Formula; System; Theory; Remark; Mean F-C ICOHP (added F bonded to 1 C) [eV]; Mean F-C bond order ICOBI (added F bonded to 1 C)
initially bare diamond(100), with symmetric dimers (2×1), after adsorbing 1.0 HF per nm²; 1.01 nm² surface cell; r2SCAN+rVV10; "from a provisional projection; r2SCAN+rVV10's magnetism here may be an artefact"; -12.04; 0.88